DFT results

We ran SevenNet-l3i5 (machine-learned potential) on the (110) surface plane of chalcopyrite CdGeP2 (I-42d) (4.0 Å thick) and found that its E_surf is 0.48 J/m². When the (10-10) surface plane of N2 Nb1 Ti1 (P-3m1) (7.6 Å thick) is calculated with PET-OMat-S (machine-learned potential), the E_surf is 1.53 J/m². When the (10-11) surface of PtCu (R-3m) (4.6 Å film) is calculated with r2SCAN (remark: doubtful: it includes the strain energy of another functional's geometry), the E_surf is 1.84 J/m². We ran PBE on the (10-10) surface plane of sudburyite (PdSb) (P63/mmc) (7.0 Å thick) and found that its E_surf is 0.72 J/m². We ran PBEsol on the (110) surface plane of zinc-blende TiC (5.0 Å thick) and found that its E_surf is 2.10 J/m². When TiC (Fm-3m) is measured, the mean surface energy is 1.19 J/m² (polycrystal). We ran PBEsol on the (11-20) surface plane of As2 C1 Ca2 Y2 (P-6m2) (8.3 Å thick) and found that its E_surf is 0.85 J/m². When the (110) surface plane of ordered Cd0.5Hg0.5Se (Pmn21) (11.4 Å thick) is calculated with PBE, the E_surf is 0.18 J/m². We ran r2SCAN on the (11-20) surface plane of ordered ZnSe0.5S0.5 (P3m1) (3.9 Å thick) and found that its E_surf is 0.35 J/m². When the (010) surface plane of Ge1 Ni2 (Pnma) (7.7 Å thick) is calculated with rVV10 (remark: doubtful: it includes the strain energy of another functional's geometry), the E_surf is 1.62 J/m². We ran PBEsol on the (111) surface plane of Cu3Au-type MnPt3 (6.8 Å thick) (remark: doubtful: it includes the strain energy of another functional's geometry) and found that its E_surf is 2.17 J/m². We ran r2SCAN on the (010) surface plane of O3 Pd1 Sr2 (Immm) (6.0 Å thick) and found that its E_surf is 1.31 J/m². We ran optB86b-vdW on the (111) surface plane of Pd (15.7 Å thick) (remark: doubtful: it includes the strain energy of another functional's geometry) and found that its E_surf is 1.74 J/m². As measured, Pd (fcc, Fm-3m) has a mean surface energy of 2.1 J/m². We ran PBE on the (100) surface of SiO2 (P21) (13.1 Å film) (remark: doubtful: it includes the strain energy of another functional's geometry) and found that its E_surf is 1.75 J/m². When SiO2 (phase not stated) is measured, the mean surface energy is 0.287 J/m² (surface free energy in vacuo). When the (110) surface plane of Ca2 F6 Sr1 (Immm) (13.0 Å thick) is calculated with PBE, the E_surf is 0.34 J/m². We ran PBEsol on the (100) surface plane of ordered Sn0.5Ge0.5O2 (Cmmm) (6.5 Å thick) and found that its E_surf is 1.00 J/m². When the (010) surface plane of Nb3 O8 Ti1 (Cmmm) (6.9 Å thick) is calculated with MACE-MPA-0 (machine-learned potential), the E_surf is 0.54 J/m². We ran PW91 on the (100) surface of Ta2O5 (Cmmm) (3.9 Å film) (remark: doubtful: it includes the strain energy of another functional's geometry) and found that its E_surf is 0.58 J/m². When the (110) surface plane of Au1 Hf2 (I4/mmm) (9.1 Å thick) is calculated with WC (remark: doubtful: it includes the strain energy of another functional's geometry), the E_surf is 2.10 J/m². When the (311) surface plane of cubic SrF2 (Fm-3m) (5.3 Å thick) is calculated with r²SCAN+D3(BJ)-ATM, the E_surf is 1.15 J/m². Experiment gives SrF2 (fluorite, Fm-3m) a surface energy of 0.26 J/m² (controlled cleavage). When the (110) surface plane of alpha-Fe (9.9 Å thick) is calculated with PBEsol, the E_surf is 2.90 J/m². As measured, Fe (Im-3m) has a mean surface energy of 1.95 J/m² (in ultra high vacuum or helium). We ran PET-OMAD-S (machine-learned potential) on the (110) surface plane of c-BN (11.5 Å thick) and found that its E_surf is 3.03 J/m². When the (0001) surface plane of hexagonal close-packed Ni (16.1 Å thick) is calculated with WC (remark: doubtful: it includes the strain energy of another functional's geometry), the E_surf is 2.19 J/m². When Ni (Fm-3m) is measured, the mean surface energy is 2.28 J/m² (solid-vapor surface). We ran PBEsol on the (0001) surface plane of hexagonal NbSi2 (8.8 Å thick) and found that its E_surf is 2.50 J/m². When the (100) surface plane of ordered Hf0.75Zr0.25N (Imm2) (6.2 Å thick) is calculated with r2SCAN (remark: doubtful: it includes the strain energy of another functional's geometry), the E_surf is 2.71 J/m².